Relaxed structures from a DFT study of SiH3N(CH3)2 adsorbed on Si-terminated Mo3Si(110) precovered with 16.3 O per nm²

They can include metastable forms and reference structures, such as a clean host or a free molecule. Learned potentials proposed many of the starting structures, and made any amorphous part.

A slab (Mo48O22Si24), relaxed in rev-vdW-DF2 with the first 32 atoms held:
94
Lattice="11.9807 0 0 -3.9936 11.2955 0 0 0 22.5" pbc="T T F"
Si 5.99 0 6
Si 9.984 1.412 6
Si 1.997 2.824 6
Si 5.99 4.236 6
Si -1.997 5.648 6
Si 1.997 7.06 6
Si 5.99 8.472 6
Si -1.997 9.884 6
Mo 0.499 0.706 6.865
Mo 3.494 0.706 6.865
Mo -0.499 3.53 6.865
Mo 8.486 3.53 6.865
Mo 4.493 6.354 6.865
Mo 7.488 6.354 6.865
Mo 0.499 9.178 6.865
Mo 3.494 9.178 6.865
Mo 7.987 0.706 7.729
Mo 5.99 2.118 7.729
Mo 3.994 3.53 7.729
Mo 1.997 4.942 7.729
Mo 0 6.354 7.729
Mo -1.997 7.766 7.729
Mo 7.987 9.178 7.729
Mo 5.99 10.589 7.729
Mo 1.498 2.118 8.594
Mo 10.483 2.118 8.594
Mo 6.489 4.942 8.594
Mo 9.485 4.942 8.594
Mo 2.496 7.766 8.594
Mo 5.491 7.766 8.594
Mo -1.498 10.589 8.594
Mo 1.498 10.589 8.594
Si 4.021 1.363 9.436
Si -0.036 4.302 9.391
Si 4.011 5.607 9.401
Si 3.996 9.942 9.422
Si 8.002 11.246 9.391
Si 8.009 2.824 9.468
Si 7.932 7.012 9.486
Si -0.013 8.507 9.464
Mo 2.532 3.545 10.263
Mo 1.466 6.334 10.297
Mo -2.557 9.12 10.34
Mo 6.549 0.72 10.394
Mo 9.524 0.674 10.437
Mo 5.483 3.475 10.392
Mo -1.51 6.392 10.367
Mo 6.53 9.239 10.392
Mo 0.07 2.211 10.917
Mo 4.003 7.743 10.95
Mo 1.989 0.728 11.19
Mo 10.009 3.585 11.343
Mo 5.882 6.27 11.274
Mo 1.982 9.14 11.313
Mo 8.016 4.871 11.402
Mo -0.004 10.562 11.37
Mo 0.595 4.782 11.92
Mo 3.263 5.001 11.989
Mo 4.514 10.245 12.018
O 10.964 0.857 12.067
Mo 4.32 2.042 12.087
Mo 8.256 7.694 12.084
Mo -0.409 7.821 12.128
Mo 7.702 2.127 12.156
Mo 7.127 10.204 12.739
O -2.987 11.072 12.811
Si -2.303 9.572 12.938
Si 6.277 0.228 13.026
O 4.656 0.263 13.136
O 2.56 1.624 13.057
Si 5.694 3.89 13.056
O -1.098 4.444 13.131
O 4.996 5.353 13.138
Si -1.736 5.937 13.079
Si 2.687 7.108 13.12
O 6.518 7.146 13.085
O 1.363 8.062 13.102
O 2.79 9.977 13.141
O 9.497 2.474 13.167
Si 1.302 2.666 13.211
O 7.32 3.908 13.19
O 8.624 5.93 13.175
O -0.713 9.617 13.212
Si 5.037 7.854 13.312
O 1.876 4.182 13.523
O 5.46 9.409 13.644
Si 10.706 1.508 13.68
O 8.445 8.879 13.843
O 7.253 1.206 13.879
O 4.861 2.792 13.893
O -0.892 7.003 13.942
O 0.096 2.226 14.231
O 3.795 7.461 14.337
O 10.526 0.1 14.383

A slab (Mo48O22Si24), relaxed in rev-vdW-DF2 with the first 32 atoms held:
94
Lattice="11.9807 0 0 -3.9936 11.2955 0 0 0 22.5" pbc="T T F"
Si 5.99 0 6
Si 9.984 1.412 6
Si 1.997 2.824 6
Si 5.99 4.236 6
Si -1.997 5.648 6
Si 1.997 7.06 6
Si 5.99 8.472 6
Si -1.997 9.884 6
Mo 0.499 0.706 6.865
Mo 3.494 0.706 6.865
Mo -0.499 3.53 6.865
Mo 8.486 3.53 6.865
Mo 4.493 6.354 6.865
Mo 7.488 6.354 6.865
Mo 0.499 9.178 6.865
Mo 3.494 9.178 6.865
Mo 7.987 0.706 7.729
Mo 5.99 2.118 7.729
Mo 3.994 3.53 7.729
Mo 1.997 4.942 7.729
Mo 0 6.354 7.729
Mo -1.997 7.766 7.729
Mo 7.987 9.178 7.729
Mo 5.99 10.589 7.729
Mo 1.498 2.118 8.594
Mo 10.483 2.118 8.594
Mo 6.489 4.942 8.594
Mo 9.485 4.942 8.594
Mo 2.496 7.766 8.594
Mo 5.491 7.766 8.594
Mo -1.498 10.589 8.594
Mo 1.498 10.589 8.594
Si 4.008 1.365 9.439
Si -0.036 4.288 9.43
Si 3.99 5.611 9.418
Si -0.039 8.517 9.447
Si 7.993 11.238 9.381
Si 8.033 2.811 9.491
Si 7.972 7.019 9.452
Si 4.009 9.94 9.457
Mo 5.462 3.465 10.307
Mo 2.522 3.584 10.303
Mo 1.468 6.32 10.281
Mo 6.53 0.742 10.438
Mo -1.465 6.409 10.39
Mo -2.571 9.105 10.354
Mo 6.495 9.237 10.402
Mo 9.462 0.649 10.474
Mo 0.031 2.156 10.911
Mo 3.964 7.715 10.986
Mo 5.947 6.283 11.107
Mo 1.977 9.164 11.061
Mo 2.006 0.696 11.17
Mo 8.096 4.931 11.329
Mo 10.088 3.593 11.386
Mo 0.03 10.608 11.367
Mo 0.685 4.866 12.027
O 10.881 0.827 12.065
Mo 4.342 2.11 12.06
Mo 8.201 7.639 12.073
Mo -0.345 7.917 12.128
Mo 7.607 2.24 12.187
Mo 3.297 4.819 12.211
Mo 4.346 10.216 12.171
Si 5.787 4.226 12.672
Mo 7.059 10.165 12.711
O -3.061 11.057 12.79
Si -2.344 9.569 12.903
O 2.613 1.461 13.024
O 1.45 8.554 13.042
O 4.786 0.294 13.123
O 7.337 4.063 13.148
Si -1.629 5.998 13.109
O 6.44 6.802 13.143
Si 1.228 2.377 13.151
O 9.454 2.54 13.167
O -1.034 4.485 13.186
O 8.734 5.968 13.164
Si 2.631 7.416 13.178
O -0.757 9.701 13.195
Si 6.401 0.269 13.313
Si 5.069 7.703 13.262
O 1.857 6.016 13.397
O 1.869 3.829 13.459
O 4.571 3.659 13.625
O 5.582 9.208 13.617
Si 10.577 1.471 13.666
O 8.396 8.862 13.797
O 3.254 10.293 13.83
O -0.857 7.132 13.95
O 6.978 1.631 13.974
O 0.028 2.049 14.226
O 10.216 0.068 14.303
O 3.85 7.377 14.331

A slab (Mo48O22Si24), relaxed in rev-vdW-DF2 with the first 32 atoms held:
94
Lattice="11.9807 0 0 -3.9936 11.2955 0 0 0 22.5" pbc="T T F"
Si 5.99 0 6
Si 9.984 1.412 6
Si 1.997 2.824 6
Si 5.99 4.236 6
Si -1.997 5.648 6
Si 1.997 7.06 6
Si 5.99 8.472 6
Si -1.997 9.884 6
Mo 0.499 0.706 6.865
Mo 3.494 0.706 6.865
Mo -0.499 3.53 6.865
Mo 8.486 3.53 6.865
Mo 4.493 6.354 6.865
Mo 7.488 6.354 6.865
Mo 0.499 9.178 6.865
Mo 3.494 9.178 6.865
Mo 7.987 0.706 7.729
Mo 5.99 2.118 7.729
Mo 3.994 3.53 7.729
Mo 1.997 4.942 7.729
Mo 0 6.354 7.729
Mo -1.997 7.766 7.729
Mo 7.987 9.178 7.729
Mo 5.99 10.589 7.729
Mo 1.498 2.118 8.594
Mo 10.483 2.118 8.594
Mo 6.489 4.942 8.594
Mo 9.485 4.942 8.594
Mo 2.496 7.766 8.594
Mo 5.491 7.766 8.594
Mo -1.498 10.589 8.594
Mo 1.498 10.589 8.594
Si -0.021 4.286 9.409
Si 3.995 5.584 9.401
Si 7.984 7.024 9.44
Si 3.988 9.923 9.444
Si -3.971 11.232 9.374
Si 4.009 1.379 9.451
Si 8.017 2.84 9.48
Si -0.018 8.508 9.461
Mo 2.538 3.565 10.339
Mo 1.454 6.342 10.279
Mo 6.542 0.738 10.395
Mo 9.5 0.669 10.429
Mo 5.502 3.498 10.408
Mo -1.489 6.391 10.383
Mo -2.572 9.106 10.355
Mo 6.513 9.249 10.392
Mo 0.003 2.163 10.875
Mo 5.977 6.354 11.036
Mo 3.931 7.682 10.991
Mo 1.965 0.737 11.224
Mo 1.973 9.15 11.304
Mo 10.066 3.604 11.355
Mo 7.977 4.897 11.367
Mo -0.023 10.553 11.353
Mo 0.712 4.837 12.007
Mo 3.462 5.112 12.022
Mo 4.529 10.226 12.037
O 10.907 0.832 12.058
Mo 4.324 2.043 12.084
Mo 7.677 2.157 12.146
Mo 8.2 7.644 12.084
Mo -0.416 7.843 12.132
Mo 7.093 10.171 12.733
O -3.025 11.067 12.839
Si -2.35 9.559 12.941
Si 6.269 0.25 13.015
O 6.424 6.939 13.036
O 4.641 0.244 13.097
O 2.531 1.681 13.072
O 9.475 2.533 13.146
Si 1.205 2.67 13.093
O 7.218 3.96 13.145
O -1.044 4.467 13.136
Si -1.718 5.946 13.077
O 1.327 8.163 13.11
O 2.8 10.005 13.134
Si 5.583 3.97 13.211
O 8.643 5.905 13.172
O -0.762 9.637 13.211
Si 2.574 7.155 13.348
Si 4.99 7.726 13.3
O 1.992 5.629 13.534
O 5.491 9.281 13.602
Si 10.64 1.5 13.654
O 4.656 5.193 13.691
O 8.396 8.838 13.832
O 7.254 1.228 13.863
O 4.936 2.64 13.878
O -0.962 7.071 13.946
O 0.059 2.174 14.185
O 10.367 0.096 14.34
O 3.759 7.552 14.422

A slab (Mo48O22Si24), relaxed in rev-vdW-DF2 with the first 32 atoms held:
94
Lattice="11.9807 0 0 -3.9936 11.2955 0 0 0 22.5" pbc="T T F"
Si 5.99 0 6
Si 9.984 1.412 6
Si 1.997 2.824 6
Si 5.99 4.236 6
Si -1.997 5.648 6
Si 1.997 7.06 6
Si 5.99 8.472 6
Si -1.997 9.884 6
Mo 0.499 0.706 6.865
Mo 3.494 0.706 6.865
Mo -0.499 3.53 6.865
Mo 8.486 3.53 6.865
Mo 4.493 6.354 6.865
Mo 7.488 6.354 6.865
Mo 0.499 9.178 6.865
Mo 3.494 9.178 6.865
Mo 7.987 0.706 7.729
Mo 5.99 2.118 7.729
Mo 3.994 3.53 7.729
Mo 1.997 4.942 7.729
Mo 0 6.354 7.729
Mo -1.997 7.766 7.729
Mo 7.987 9.178 7.729
Mo 5.99 10.589 7.729
Mo 1.498 2.118 8.594
Mo 10.483 2.118 8.594
Mo 6.489 4.942 8.594
Mo 9.485 4.942 8.594
Mo 2.496 7.766 8.594
Mo 5.491 7.766 8.594
Mo -1.498 10.589 8.594
Mo 1.498 10.589 8.594
Si 3.999 1.367 9.436
Si -0.02 4.304 9.422
Si 3.986 5.616 9.414
Si 7.971 7.018 9.447
Si 8.007 11.234 9.37
Si 8.024 2.825 9.47
Si 0.001 8.529 9.492
Si 3.995 9.928 9.483
Mo 5.447 3.469 10.297
Mo 2.511 3.587 10.3
Mo 1.475 6.345 10.307
Mo 6.535 0.74 10.415
Mo 9.504 0.678 10.399
Mo -1.468 6.401 10.387
Mo -2.57 9.097 10.369
Mo 6.498 9.235 10.381
Mo 0.033 2.171 10.895
Mo 3.935 7.699 11.011
Mo 5.939 6.267 11.106
Mo 1.988 0.682 11.169
Mo 10.106 3.603 11.337
Mo 8.074 4.92 11.305
Mo 2.048 9.221 11.352
Mo 0.005 10.611 11.405
O 10.915 0.794 11.997
Mo 0.681 4.857 12.048
Mo 4.302 2.115 12.054
Mo 8.206 7.608 12.073
Mo -0.381 7.869 12.149
Mo 4.592 10.355 12.139
Mo 7.612 2.217 12.152
Mo 3.279 4.78 12.237
Mo 7.128 10.086 12.647
Si 5.771 4.205 12.67
O -3.044 11.027 12.825
Si -2.323 9.534 12.932
O 2.567 1.452 13.011
Si 6.301 0.321 13.122
O 9.443 2.588 13.069
O 7.314 4.014 13.146
O 8.71 5.919 13.149
Si -1.655 5.954 13.119
O 6.425 6.754 13.149
O 1.348 8.335 13.117
O 4.681 0.358 13.171
Si 1.137 2.297 13.17
O -1.03 4.459 13.196
Si 2.633 7.308 13.227
O -0.736 9.681 13.212
Si 5.059 7.668 13.256
O 2.886 10.106 13.27
Si 10.469 1.426 13.545
O 1.779 3.747 13.474
O 1.892 5.902 13.485
O 4.558 3.634 13.632
O 5.617 9.161 13.581
O 8.436 8.792 13.819
O 9.76 0.079 14.008
O 7.081 1.464 13.952
O -0.929 7.11 13.97
O -0.085 1.879 14.223
O 3.856 7.387 14.362

A slab (C2H9Mo48NO22Si25), relaxed in rev-vdW-DF2 with the first 32 atoms held:
107
Lattice="11.9807 0 0 -3.9936 11.2955 0 0 0 25" pbc="T T F"
Si 5.99 0 6
Si 9.984 1.412 6
Si 1.997 2.824 6
Si 5.99 4.236 6
Si -1.997 5.648 6
Si 1.997 7.06 6
Si 5.99 8.472 6
Si -1.997 9.884 6
Mo 0.499 0.706 6.865
Mo 3.494 0.706 6.865
Mo -0.499 3.53 6.865
Mo 8.486 3.53 6.865
Mo 4.493 6.354 6.865
Mo 7.488 6.354 6.865
Mo 0.499 9.178 6.865
Mo 3.494 9.178 6.865
Mo 7.987 0.706 7.729
Mo 5.99 2.118 7.729
Mo 3.994 3.53 7.729
Mo 1.997 4.942 7.729
Mo 0 6.354 7.729
Mo -1.997 7.766 7.729
Mo 7.987 9.178 7.729
Mo 5.99 10.589 7.729
Mo 1.498 2.118 8.594
Mo 10.483 2.118 8.594
Mo 6.489 4.942 8.594
Mo 9.485 4.942 8.594
Mo 2.496 7.766 8.594
Mo 5.491 7.766 8.594
Mo -1.498 10.589 8.594
Mo 1.498 10.589 8.594
Si -0.011 4.302 9.404
Si 3.976 5.632 9.421
Si 7.972 7.033 9.408
Si -0.025 8.496 9.434
Si -3.978 11.25 9.377
Si 4.027 1.366 9.452
Si 8.037 2.82 9.503
Si 4.022 9.955 9.465
Mo 5.484 3.471 10.334
Mo 2.57 3.554 10.301
Mo -2.55 9.107 10.343
Mo 1.458 6.319 10.393
Mo -1.489 6.399 10.356
Mo 6.512 9.213 10.392
Mo 9.464 0.641 10.47
Mo 6.542 0.744 10.457
Mo 0.03 2.175 10.924
Mo 5.947 6.295 11.049
Mo 4.018 7.786 10.975
Mo 1.97 9.206 11.022
Mo 2.017 0.72 11.223
Mo 7.973 4.949 11.331
Mo 10.014 3.593 11.358
Mo 0.029 10.646 11.441
Mo 0.513 4.673 11.945
O 10.887 0.788 12.034
Mo 4.381 2.138 12.043
Mo 8.302 7.629 11.979
Mo 3.351 4.799 12.143
Mo -0.428 7.921 12.053
Mo 7.571 2.229 12.184
Mo 4.416 10.168 12.242
O 1.839 6.182 12.653
Mo 7.065 10.056 12.684
O -3.076 11.068 12.829
Si -2.335 9.595 12.855
Si 2.632 7.605 13.033
O 1.352 8.613 13.006
O 2.6 1.568 13.087
O 7.29 4.034 13.119
O 4.776 0.323 13.163
Si 1.221 2.469 13.213
O 9.442 2.519 13.168
O -1.119 4.522 13.201
Si 5.86 4.85 13.171
O 8.71 6.035 13.187
O -0.767 9.7 13.22
Si 6.406 0.23 13.286
O 4.635 3.764 13.501
O 1.765 3.985 13.548
Si 5.131 7.342 13.453
Si 10.548 1.4 13.604
O 5.662 8.909 13.599
O 8.448 8.793 13.746
Si -1.803 5.84 13.846
O -0.832 7.107 13.881
O 3.232 10.244 13.851
O 6.974 1.593 13.976
O 10.094 -0.001 14.217
O -0.019 2.007 14.223
O 5.908 6.1 14.293
O 3.641 7.343 14.29
H 7.783 3.802 15.45
N 9.899 5.489 15.662
H 8.045 6.563 15.751
H 10.056 2.819 15.899
H -0.08 4.751 15.873
H -2.469 7.577 15.928
Si 9.073 3.895 16.154
H -0.276 6.505 16.181
C 9.047 6.62 16.199
C -0.724 5.515 16.329
H 8.984 6.531 17.292
H -0.845 5.313 17.403
H 8.917 4.098 17.621

A slab (C2H9Mo48NO22Si25), relaxed in rev-vdW-DF2 with the first 32 atoms held:
107
Lattice="11.9807 0 0 -3.9936 11.2955 0 0 0 25" pbc="T T F"
Si 5.99 0 6
Si 9.984 1.412 6
Si 1.997 2.824 6
Si 5.99 4.236 6
Si -1.997 5.648 6
Si 1.997 7.06 6
Si 5.99 8.472 6
Si -1.997 9.884 6
Mo 0.499 0.706 6.865
Mo 3.494 0.706 6.865
Mo -0.499 3.53 6.865
Mo 8.486 3.53 6.865
Mo 4.493 6.354 6.865
Mo 7.488 6.354 6.865
Mo 0.499 9.178 6.865
Mo 3.494 9.178 6.865
Mo 7.987 0.706 7.729
Mo 5.99 2.118 7.729
Mo 3.994 3.53 7.729
Mo 1.997 4.942 7.729
Mo 0 6.354 7.729
Mo -1.997 7.766 7.729
Mo 7.987 9.178 7.729
Mo 5.99 10.589 7.729
Mo 1.498 2.118 8.594
Mo 10.483 2.118 8.594
Mo 6.489 4.942 8.594
Mo 9.485 4.942 8.594
Mo 2.496 7.766 8.594
Mo 5.491 7.766 8.594
Mo -1.498 10.589 8.594
Mo 1.498 10.589 8.594
Si -0.024 4.292 9.424
Si 3.977 5.614 9.432
Si 7.985 7.033 9.401
Si -0.03 8.514 9.443
Si -3.976 11.246 9.376
Si 4.022 1.379 9.454
Si 8.046 2.828 9.517
Si 4.019 9.934 9.493
Mo 5.473 3.485 10.344
Mo 2.523 3.58 10.319
Mo 1.465 6.325 10.293
Mo -2.548 9.098 10.344
Mo -1.466 6.399 10.36
Mo 6.509 9.203 10.387
Mo 9.469 0.634 10.456
Mo 6.534 0.745 10.451
Mo 0 2.183 10.913
Mo 5.963 6.292 11.027
Mo 3.974 7.721 11.033
Mo 1.993 9.156 11.064
Mo 2.026 0.708 11.194
Mo 7.97 4.967 11.336
Mo 10.098 3.625 11.388
Mo 0.036 10.629 11.4
O 10.889 0.777 12.02
Mo 0.647 4.907 12.033
Mo 8.308 7.618 11.977
Mo 4.374 2.165 12.059
Mo -0.379 7.883 12.061
Mo 7.574 2.234 12.172
Mo 3.299 4.827 12.195
Mo 4.438 10.197 12.261
Mo 7.092 10.054 12.657
Si -2.305 9.586 12.85
O -3.064 11.055 12.817
O 2.603 1.498 13.049
O 1.388 8.57 13.008
O 4.792 0.325 13.127
O 9.452 2.555 13.133
O 7.311 4.036 13.118
Si 5.85 4.814 13.146
Si 1.185 2.372 13.155
O -1.072 4.555 13.195
O 8.72 6.033 13.194
Si 2.587 7.463 13.172
O -0.734 9.696 13.196
Si 6.415 0.251 13.299
O 1.84 6.038 13.394
O 1.798 3.835 13.493
Si 5.104 7.397 13.465
Si 10.517 1.398 13.576
O 4.646 3.744 13.553
O 5.72 8.927 13.585
O 8.472 8.785 13.733
Si -1.79 5.85 13.855
O -0.86 7.144 13.905
O 3.231 10.265 13.857
O 6.968 1.623 13.975
O 9.985 0.005 14.146
O -0.046 1.964 14.217
O 5.903 6.117 14.204
O 3.706 7.517 14.377
H 9.106 2.903 15.572
N 9.947 5.476 15.671
H -0.393 4.098 15.762
H 7.373 4.709 15.79
H 0.064 5.821 15.923
H 8.576 7.112 15.879
Si 8.7 4.188 16.17
C -0.679 5.061 16.204
H -1.687 7.525 16.164
C 9.517 6.769 16.331
H -0.735 4.978 17.298
H 9.382 6.595 17.407
H 8.879 4.177 17.649

A slab (C2H9Mo48NO22Si25), relaxed in rev-vdW-DF2 with the first 32 atoms held:
107
Lattice="11.9807 0 0 -3.9936 11.2955 0 0 0 25" pbc="T T F"
Si 5.99 0 6
Si 9.984 1.412 6
Si 1.997 2.824 6
Si 5.99 4.236 6
Si -1.997 5.648 6
Si 1.997 7.06 6
Si 5.99 8.472 6
Si -1.997 9.884 6
Mo 0.499 0.706 6.865
Mo 3.494 0.706 6.865
Mo -0.499 3.53 6.865
Mo 8.486 3.53 6.865
Mo 4.493 6.354 6.865
Mo 7.488 6.354 6.865
Mo 0.499 9.178 6.865
Mo 3.494 9.178 6.865
Mo 7.987 0.706 7.729
Mo 5.99 2.118 7.729
Mo 3.994 3.53 7.729
Mo 1.997 4.942 7.729
Mo 0 6.354 7.729
Mo -1.997 7.766 7.729
Mo 7.987 9.178 7.729
Mo 5.99 10.589 7.729
Mo 1.498 2.118 8.594
Mo 10.483 2.118 8.594
Mo 6.489 4.942 8.594
Mo 9.485 4.942 8.594
Mo 2.496 7.766 8.594
Mo 5.491 7.766 8.594
Mo -1.498 10.589 8.594
Mo 1.498 10.589 8.594
Si 4.008 1.366 9.438
Si -0.036 4.288 9.431
Si 3.99 5.61 9.416
Si -0.039 8.516 9.447
Si 7.992 11.238 9.382
Si 8.032 2.811 9.489
Si 7.972 7.019 9.453
Si 4.009 9.94 9.457
Mo 5.463 3.468 10.312
Mo 2.522 3.584 10.304
Mo 1.469 6.319 10.282
Mo 6.529 0.742 10.437
Mo -1.464 6.409 10.391
Mo -2.571 9.107 10.354
Mo 6.495 9.237 10.4
Mo 9.463 0.649 10.474
Mo 0.03 2.157 10.912
Mo 3.962 7.715 10.984
Mo 5.945 6.28 11.107
Mo 1.976 9.165 11.06
Mo 2.006 0.695 11.17
Mo 8.097 4.931 11.325
Mo 10.087 3.592 11.386
Mo 0.029 10.607 11.367
Mo 0.687 4.869 12.032
O 10.881 0.826 12.067
Mo 4.344 2.111 12.058
Mo 8.202 7.642 12.073
Mo -0.343 7.919 12.129
Mo 7.609 2.241 12.181
Mo 3.297 4.817 12.213
Mo 4.345 10.217 12.169
Si 5.785 4.244 12.695
Mo 7.06 10.163 12.711
O -3.061 11.057 12.795
Si -2.344 9.569 12.904
O 2.614 1.462 13.024
O 1.452 8.556 13.044
O 4.783 0.293 13.122
Si 1.229 2.38 13.146
O 7.342 4.061 13.139
Si -1.629 6.001 13.094
O 6.445 6.815 13.133
O 9.454 2.537 13.176
O -1.037 4.486 13.186
O 8.733 5.97 13.173
Si 2.631 7.415 13.171
Si 5.068 7.712 13.245
O -0.758 9.701 13.199
Si 6.4 0.271 13.3
O 1.857 6.016 13.408
O 1.872 3.829 13.464
O 4.567 3.635 13.622
O 5.582 9.212 13.622
Si 10.582 1.469 13.667
O 8.399 8.86 13.804
O 3.257 10.301 13.831
O 6.966 1.634 13.972
O -0.858 7.128 13.95
O 0.031 2.054 14.227
O 10.231 0.071 14.318
O 3.854 7.382 14.324
H 8.346 4.531 15.531
H 7.262 6.706 15.621
H 7.429 3.061 15.94
H 3.709 4.884 16.118
N 6.345 4.865 16.087
C 7.588 4.112 16.213
H 5.573 6.827 16.213
H 4.869 2.694 16.271
C 6.526 6.291 16.33
Si 4.861 4.125 16.673
H 7.991 4.164 17.245
H 6.905 6.486 17.354
H 4.808 4.205 18.172

A slab (C2H9Mo48NO22Si25), relaxed in rev-vdW-DF2 with the first 32 atoms held:
107
Lattice="11.9807 0 0 -3.9936 11.2955 0 0 0 25" pbc="T T F"
Si 5.99 0 6
Si 9.984 1.412 6
Si 1.997 2.824 6
Si 5.99 4.236 6
Si -1.997 5.648 6
Si 1.997 7.06 6
Si 5.99 8.472 6
Si -1.997 9.884 6
Mo 0.499 0.706 6.865
Mo 3.494 0.706 6.865
Mo -0.499 3.53 6.865
Mo 8.486 3.53 6.865
Mo 4.493 6.354 6.865
Mo 7.488 6.354 6.865
Mo 0.499 9.178 6.865
Mo 3.494 9.178 6.865
Mo 7.987 0.706 7.729
Mo 5.99 2.118 7.729
Mo 3.994 3.53 7.729
Mo 1.997 4.942 7.729
Mo 0 6.354 7.729
Mo -1.997 7.766 7.729
Mo 7.987 9.178 7.729
Mo 5.99 10.59 7.729
Mo 1.498 2.118 8.594
Mo 10.483 2.118 8.594
Mo 6.49 4.942 8.594
Mo 9.485 4.942 8.594
Mo 2.496 7.766 8.594
Mo 5.491 7.766 8.594
Mo -1.498 10.59 8.594
Mo 1.498 10.59 8.594
Si 4.009 1.367 9.438
Si -0.036 4.288 9.431
Si 3.99 5.611 9.416
Si -0.039 8.517 9.447
Si 7.992 11.238 9.382
Si 8.032 2.811 9.488
Si 7.972 7.019 9.453
Si 4.009 9.94 9.457
Mo 5.463 3.469 10.312
Mo 2.522 3.584 10.304
Mo 1.468 6.319 10.281
Mo 6.529 0.743 10.437
Mo -1.464 6.409 10.391
Mo -2.571 9.107 10.354
Mo 6.495 9.237 10.4
Mo 9.463 0.649 10.474
Mo 0.031 2.157 10.912
Mo 3.962 7.715 10.984
Mo 5.945 6.281 11.107
Mo 1.976 9.165 11.06
Mo 2.006 0.695 11.17
Mo 8.097 4.931 11.326
Mo 10.087 3.592 11.387
Mo 0.029 10.607 11.368
Mo 0.687 4.869 12.031
O 10.881 0.826 12.067
Mo 4.344 2.111 12.058
Mo 8.202 7.642 12.073
Mo -0.343 7.92 12.129
Mo 7.609 2.241 12.182
Mo 3.297 4.817 12.213
Mo 4.345 10.217 12.169
Si 5.785 4.244 12.695
Mo 7.061 10.163 12.711
O -3.061 11.058 12.795
Si -2.344 9.569 12.904
O 2.614 1.462 13.024
O 1.452 8.557 13.044
O 4.783 0.293 13.122
Si 1.229 2.38 13.146
O 7.341 4.062 13.139
Si -1.629 6.001 13.094
O 6.445 6.816 13.133
O 9.454 2.537 13.176
O -1.037 4.486 13.186
O 8.733 5.971 13.173
Si 2.631 7.415 13.171
Si 5.068 7.712 13.245
O -0.758 9.701 13.199
Si 6.4 0.272 13.3
O 1.857 6.017 13.407
O 1.872 3.83 13.464
O 4.567 3.636 13.622
O 5.582 9.213 13.622
Si 10.583 1.47 13.667
O 8.399 8.86 13.804
O 3.257 10.302 13.831
O 6.967 1.634 13.973
O -0.858 7.129 13.95
O 0.031 2.055 14.227
O 10.232 0.071 14.318
O 3.854 7.382 14.324
H 8.346 4.558 15.534
H 7.253 6.728 15.627
H 7.434 3.082 15.936
H 3.707 4.889 16.117
N 6.343 4.882 16.089
C 7.589 4.133 16.213
H 5.565 6.841 16.221
H 4.876 2.704 16.271
C 6.519 6.307 16.336
Si 4.862 4.135 16.673
H 7.991 4.183 17.245
H 6.898 6.501 17.36
H 4.807 4.215 18.172

A slab (C2H9Mo48NO22Si25), relaxed in rev-vdW-DF2 with the first 32 atoms held:
107
Lattice="11.9807 0 0 -3.9936 11.2955 0 0 0 25" pbc="T T F"
Si 5.99 0 6
Si 9.984 1.412 6
Si 1.997 2.824 6
Si 5.99 4.236 6
Si -1.997 5.648 6
Si 1.997 7.06 6
Si 5.99 8.472 6
Si -1.997 9.884 6
Mo 0.499 0.706 6.865
Mo 3.494 0.706 6.865
Mo -0.499 3.53 6.865
Mo 8.486 3.53 6.865
Mo 4.493 6.354 6.865
Mo 7.488 6.354 6.865
Mo 0.499 9.178 6.865
Mo 3.494 9.178 6.865
Mo 7.987 0.706 7.729
Mo 5.99 2.118 7.729
Mo 3.994 3.53 7.729
Mo 1.997 4.942 7.729
Mo 0 6.354 7.729
Mo -1.997 7.766 7.729
Mo 7.987 9.178 7.729
Mo 5.99 10.589 7.729
Mo 1.498 2.118 8.594
Mo 10.483 2.118 8.594
Mo 6.489 4.942 8.594
Mo 9.485 4.942 8.594
Mo 2.496 7.766 8.594
Mo 5.491 7.766 8.594
Mo -1.498 10.589 8.594
Mo 1.498 10.589 8.594
Si -0.03 4.298 9.421
Si 3.982 5.598 9.405
Si 7.988 7.022 9.399
Si 7.999 11.25 9.39
Si 4.023 1.367 9.457
Si 8.05 2.825 9.509
Si -0.046 8.503 9.491
Si 4.044 9.937 9.459
Mo 5.489 3.466 10.329
Mo 2.531 3.566 10.304
Mo 1.479 6.329 10.314
Mo -2.566 9.092 10.331
Mo 6.556 0.746 10.443
Mo -1.45 6.409 10.387
Mo 6.502 9.215 10.407
Mo 9.472 0.636 10.483
Mo 0.02 2.186 10.928
Mo 5.938 6.289 11.022
Mo 3.954 7.713 10.985
Mo 2.031 9.211 11.012
Mo 2.018 0.722 11.219
Mo 7.964 4.953 11.324
Mo 10.075 3.631 11.366
Mo 0.015 10.624 11.359
Mo 0.592 4.878 12.012
Mo 8.23 7.643 11.963
O 10.893 0.798 12.067
Mo 4.384 2.139 12.054
Mo 3.426 4.802 12.107
Mo 7.597 2.233 12.178
Mo -0.287 7.81 12.244
Mo 4.371 10.141 12.227
Mo 7.019 10.083 12.732
O -3.065 11.033 12.796
Si -2.342 9.547 12.854
Si 2.356 7.319 13.001
O 1.48 8.75 12.954
O 4.79 0.308 13.114
O 2.598 1.605 13.078
O 7.288 4.021 13.114
O 8.602 6.007 13.123
O 9.479 2.539 13.187
Si 1.276 2.599 13.158
O -1.133 4.625 13.206
Si 5.856 4.827 13.157
O -0.759 9.68 13.17
Si 6.417 0.242 13.281
O 0.961 6.453 13.348
Si 5.038 7.354 13.403
O 4.65 3.737 13.523
O 1.91 4.094 13.509
Si 10.623 1.453 13.634
O 5.584 8.912 13.622
O 8.382 8.799 13.729
Si -1.946 5.858 13.872
O 3.293 10.295 13.871
O 6.971 1.611 13.965
O -1.265 7.298 13.983
O 0.053 2.131 14.189
O 5.872 6.127 14.221
O 3.52 7.2 14.164
O 10.268 0.053 14.32
H 7.749 3.588 15.43
N 9.731 5.437 15.667
H 7.803 6.375 15.732
H 10.09 2.788 15.893
H -0.208 4.831 15.912
H 9.186 7.487 15.958
Si 9.023 3.783 16.14
C 8.788 6.495 16.204
H -0.519 6.569 16.209
C -0.907 5.554 16.356
H 8.707 6.378 17.293
H -1.034 5.345 17.427
H 8.845 3.969 17.607
